Computed values

We ran r²SCAN+U shifted to the HSE06 gap on KNiCoF6 (C2) and found that its threshold energy for direct absorption of 1 per micrometer is 3.11 eV, its computed absorption onset relative to the band gap is 0.02 eV, its threshold energy for direct absorption of 10 per micrometer is 3.30 eV, its linear absorption coefficient (direct transitions, 589 nm) is 0.00 per μm and its limiting efficiency of a 0.5-micrometre-thick solar cell based on the direct absorption spectrum is 2.7 %.

When NaU2O2Br6 (Immm) is calculated with r²SCAN+rVV10 shifted to the HSE06 gap, the threshold energy for direct absorption of 1 per micrometer is 1.42 eV.

When KBa2CeF8 (I-4m2) is calculated with r²SCAN+U shifted to the HSE06 gap, the threshold energy for direct absorption of 1 per micrometer is 6.42 eV, the computed absorption onset relative to the band gap is 1.64 eV, the threshold energy for direct absorption of 10 per micrometer is 10.10 eV, the linear absorption coefficient (direct transitions, 589 nm) is 0.00 per μm and the limiting efficiency of a 0.5-micrometre-thick solar cell based on the direct absorption spectrum is 0.0 %.

When Ba3NiO4 (R-3) is calculated with r²SCAN+U shifted to the HSE06 gap, the threshold energy for direct absorption of 1 per micrometer is 3.68 eV, the computed absorption onset relative to the band gap is 0.09 eV, the threshold energy for direct absorption of 10 per micrometer is 3.89 eV, the linear absorption coefficient (direct transitions, 589 nm) is 0.00 per μm and the limiting efficiency of a 0.5-micrometre-thick solar cell based on the direct absorption spectrum is 0.7 %.

We ran r²SCAN+U shifted to the HSE06 gap on YVO3 (P2_1/c) and found that its threshold energy for direct absorption of 1 per micrometer is 3.00 eV, its computed absorption onset relative to the band gap is 0.20 eV, its threshold energy for direct absorption of 10 per micrometer is 3.08 eV, its linear absorption coefficient (direct transitions, 589 nm) is 0.00 per μm and its limiting efficiency of a 0.5-micrometre-thick solar cell based on the direct absorption spectrum is 4.0 %.

We ran r²SCAN+U shifted to the HSE06 gap on Ce(OH)2Cl (P21/m) and found that its threshold energy for direct absorption of 1 per micrometer is 4.39 eV, its computed absorption onset relative to the band gap is 0.09 eV, its threshold energy for direct absorption of 10 per micrometer is 7.32 eV, its linear absorption coefficient (direct transitions, 589 nm) is 0.00 per μm and its limiting efficiency of a 0.5-micrometre-thick solar cell based on the direct absorption spectrum is 0.0 %.